Simulation summary

Crystal & Case & Functional & Remark & Energy relative to AbbA BaB stacking [meV per unit cell] & Interlayer spacing between the facing atomic planes [Å] & Electrostatic potential step (vacuum above minus below) [mV] & Interlayer shear mode of rigid layers [cm-1] & Interlayer breathing mode of rigid layers [cm-1] & Electron transfer from the lower layer to the upper [×10¹² cm⁻²] \\
\hline
antiparallel bilayer of H-WTe2 on GaS in AbbA CbC stacking & stacking order: bottom → top, anions: uppercase, in-plane lattices: strained to match & r²SCAN+rVV10 & not checked against measurements & 15.34 & 3.466 & -22.7 & 11.6 & 24.0 & 0.02 \\